## Suzuki-type Li6MgCl8 (space group Fm-3m)
r²SCAN+rVV10 results
atomic volume: 18 Å³/atom